r2SCAN meta-GGA gives Ca2RuGa3 (P63/mmc) an average volume per atom of 19.1 Å³/atom.
Experimentally, undoped CuSeO3 (phase not stated) has a band gap of 3.9 eV. HSE12 gives a Te dopant on a Se site in perovskite cupric selenite (Pnma, no. 62) (Te doping level: 25%) (remark: doubtful) a computed largest Eg near the Fermi energy of 3.745 eV.
r2SCANh predicts that Na3WO3F3 (R3) has a computed electronic band gap of 5.89 eV.
r2SCAN+D3(BJ) predicts that the (311) surface plane of RhSr2 (Fm-3m, no. 225) (10.9 Å thin film) (remark: doubtful: the cells may differ in a second way, such as a distortion that only some of them made, so their differences needn't come from the stated change) has a DOS within ~0.2 eV of EF of 0.622 states/eV per atom.
r2SCAN meta-GGA predicts that a Sn dopant on an Ir site in B2 AlIr (1-in-16 replacement) has a lattice parameter a of 3.017 Å, a mean distance between the dopant and its 8 nearest neighbours of 2.718 Å and a relative variation of the volume per atom of 2.399 %.
WC predicts that a (0001)-oriented film of Co4Fe (roughly 8 Å in thickness, a {111} face of the cubic parent, outermost cobalt substituted with nickel) has a total magnetic moment per atom of 1.66 μ_B/atom.
DFT-LDA predicts that the (110) surface plane of Al3CuNi2 (P4/mmm, no. 123) (6.1 Å thin film) has a work function Φ of 4.82 eV.
DFT (PBEsol) gives a neutral Cl interstitial in RbLi2YCl6 (R-3) (40-atom cell, from the pure elements) an energy of formation of 0.74 eV.
r2SCAN meta-GGA predicts that a Ca dopant on a vanadium site in O5VY2 (C2/c, no. 15) (1-in-4 replacement) has a total magnetization of the cell of 1 μ_B and a largest local spin magnetic moment μ_spin of 0.756 μ_B.
HSE06 hybrid DFT predicts that the (010) surface plane of Ni2SbSn (Pbcm, no. 57) (10.2 Å thin film) has a work function Φ of 4.56 eV.
mBEEF predicts that CeKS4Si (P21, no. 4) has a largest local spin magnetic moment μ_spin of 0.961 μ_B.
r2SCAN meta-GGA predicts that a Bi dopant on a Cd site in CdHg2S5Zn2 (R3m, no. 160) (1-in-4 replacement) (remark: doubtful) has a substitution energy of 2.58 eV.
BEEF-vdW gives the (100) surface plane of Cs2Pb2Se4Sr (C2/m, no. 12) (8.3 Å thin film) a computed smallest direct gap of 1.524 eV.
PBEsol+DMFT predicts that a neutral vacancy on the Ni sublattice (next to 4 Ga and 8 Ni) in Ga2Ni5Pt (I4/mmm, no. 139) (32-atom host supercell) has a highest long-lived on-site d-electron moment in the paramagnetic (PM) phase of 0.258 μ_B and a max. d-shell μ_inst of 1.020 μ_B.
DFT (PBEsol) predicts that a neutral Se interstitial in CdZn5SeTe5 (Cm) (36-atom cell) has a maximum host-atom displacement of 1.221 Å.
PET-OMat-S (machine-learned potential) predicts that GeMn3Si (R-3m, no. 166) has a Hill-averaged shear modulus GH of 77.70 GPa, a polycrystalline Young's modulus (Hill) of 195.5 GPa, an elastic stiffness c11 of 284.6 GPa, an elastic stiffness c12 of 128.8 GPa, an elastic stiffness c13 of 43.65 GPa and an elastic stiffness c33 of 236.6 GPa.
DFT (PBEsol) gives AgAs2NaRa (F222, no. 22) an average volume per atom of 24.7 Å³/atom.
N12 predicts that a Sc dopant on a Zr site in N3YZr2 (P-3m1, no. 164) (1-in-8 replacement) has a DOS within ~0.4 eV of EF of 0.263 states/eV per atom.
mBEEF gives the (11-20) surface plane of CuIrSrZn (R3m, no. 160) (10.7 Å thin film) (remark: doubtful: it includes the strain energy of another functional's geometry) a surface energy σ of 1.05 J m-2.
r2SCAN meta-GGA gives neutral Ti on the Mo site in MoN2Ti (P63/mmc, no. 194) (32-atom host supercell) a DOS within ~0.4 eV of EF of 0.426 states/eV per atom.
DFT (PBEsol) gives a Hg dopant on a Cd site (site 2 of 3) in Cd3KLiO4 (Cm, no. 8) (Hg doping level: 16.7%) a computed largest Eg near the Fermi energy of 0.672 eV and a computed gap between the highest occupied and lowest unoccupied levels of 0.672 eV.
HSE06 hybrid DFT predicts that a Cl dopant on a S site in Pb4SSe4Sn (R3m, no. 160) (1-in-4 replacement) has a computed largest Eg near the Fermi energy of 0.681 eV and a computed gap between the highest occupied and lowest unoccupied levels of 0.000 eV.
r2SCAN meta-GGA gives Ge5Si (P21/m) a computed smallest direct gap of 0.773 eV.
RS-DDH gives a neutral native Ag interstitial in Ag3FrS2 (P-3m1, no. 164) (36-atom host supercell) a computed largest Eg near the Fermi energy of 1.294 eV, a computed gap between the highest occupied and lowest unoccupied levels of 0.795 eV, a total magnetization of the cell of 1 μ_B and a largest local spin magnetic moment μ_spin of 0.229 μ_B.